At the r²SCAN level, Zr2CB (P4/mmm, #123) shows a second-order elastic constant C13 of 90.94 GPa, a second-order elastic constant C33 of 400.0 GPa, a second-order elastic constant C44 of 109.5 GPa, a Poisson's ratio (Hill) of 0.235, a polycrystalline P-wave velocity of 7.636 km s⁻¹ and a transverse wave speed cT in a polycrystalline solid of 4.493 km s⁻¹.

According to GGA-PBEsol, ordered Mg0.5Zn0.5SnO3 (R3, #146) has a second-order elastic constant C13 of 89.64 GPa, a second-order elastic constant C33 of 219.1 GPa, a second-order elastic constant C44 of 49.42 GPa, a Poisson's ratio (Hill) of 0.320, a polycrystalline P-wave velocity of 6.240 km s⁻¹ and a transverse wave speed cT in a polycrystalline solid of 3.208 km s⁻¹.

According to r²SCAN+D3(BJ)-ATM, AlGa2PAs2 (P3m1, #156) has a second-order elastic constant C13 of 37.76 GPa, a second-order elastic constant C33 of 165.9 GPa and a second-order elastic constant C44 of 43.94 GPa.

According to PBE+D3(BJ), GaYN2 (P-4m2) has a second-order elastic constant C13 of 115.0 GPa, a second-order elastic constant C33 of 166.3 GPa and a second-order elastic constant C44 of 27.59 GPa.

At the r²SCAN level, Ga2AlIn3As6 (P31m, #157) shows a second-order elastic constant C13 of 31.01 GPa, a second-order elastic constant C33 of 138.9 GPa, a second-order elastic constant C44 of 28.96 GPa, a Poisson's ratio (Hill) of 0.267, an empirical Vickers hardness estimate of 5.288 GPa and a polycrystalline P-wave velocity of 4.608 km s⁻¹.

According to GGA-PBEsol, TaHfC2 (P4/mmm, #123) (fixed VTaC2 cell) has a second-order elastic constant C13 of 186.2 GPa, a second-order elastic constant C33 of 1196 GPa and a second-order elastic constant C44 of 221.9 GPa.

At the r²SCAN level, AlGa2N3 (I-4m2, #119) shows a second-order elastic constant C13 of 156.1 GPa, a second-order elastic constant C33 of 288.8 GPa, a second-order elastic constant C44 of 170.3 GPa, a Poisson's ratio (Hill) of 0.254, an empirical Vickers hardness estimate of 17.86 GPa and a polycrystalline P-wave velocity of 8.295 km s⁻¹.

According to r²SCAN, MoTaC2 (P4/mmm, #123) (fixed ZrTaC2 cell) has a second-order elastic constant C13 of 103.2 GPa, a second-order elastic constant C33 of 445.4 GPa, a second-order elastic constant C44 of 146.5 GPa, a Poisson's ratio (Hill) of 0.212, a polycrystalline P-wave velocity of 6.261 km s⁻¹ and a transverse wave speed cT in a polycrystalline solid of 3.784 km s⁻¹.

According to GGA-PBEsol, In3PAs2 (P3m1, #156) (remark: doubtful) has a second-order elastic constant C13 of 34.56 GPa, a second-order elastic constant C33 of 108.0 GPa and a second-order elastic constant C44 of 22.42 GPa.

At the GGA-PBE level, PbSrO2 (P4/mmm, #123) shows a second-order elastic constant C13 of 49.03 GPa, a second-order elastic constant C33 of 164.9 GPa, a second-order elastic constant C44 of 42.76 GPa, a Poisson's ratio (Hill) of 0.265, a polycrystalline P-wave velocity of 4.496 km s⁻¹ and a transverse wave speed cT in a polycrystalline solid of 2.543 km s⁻¹.

According to optB88-vdW, GaAlP2 (P-4m2) has a second-order elastic constant C13 of 56.88 GPa, a second-order elastic constant C33 of 125.3 GPa, a second-order elastic constant C44 of 63.50 GPa, a Poisson's ratio (Hill) of 0.242, an empirical Vickers hardness estimate of 7.530 GPa and a polycrystalline P-wave velocity of 6.819 km s⁻¹.

At the GGA-PBEsol level, InAu (P4/mmm, #123) (relaxed from P4/mmm) shows a second-order elastic constant C13 of 89.32 GPa, a second-order elastic constant C33 of 156.4 GPa, a second-order elastic constant C44 of 22.13 GPa, a Poisson's ratio (Hill) of 0.416, a polycrystalline P-wave velocity of 3.156 km s⁻¹ and a transverse wave speed cT in a polycrystalline solid of 1.194 km s⁻¹.